Q: What does optB88-vdW//rev-vdW-DF2 give for AlH(Me-amd) adsorbed on Al-terminated θ-CuAl2(001) (Me-amd: N,N'-dimethylacetamidinate) (remark: the same calculation in rev-vdW-DF2 missed its lab check)?
A: The formation energy (against Al(s), CH4(g), NH3(g) and H2(g)) is 1.96 eV.

Task: estimate the G0W0@r2SCAN + r2SCAN relaxation energies result for rhenium incorporated on the hafnium sublattice in ferroelectric orthorhombic HfO2 (remark: spin-orbit coupling matters here, and is left out; less sure for a partly filled d or f shell; a charge may not be stable; the host's gap may be too narrow; not converged with the cell's size; not checked against measurements).
Answer: transition level above valence band (-2/-3) 4.96 eV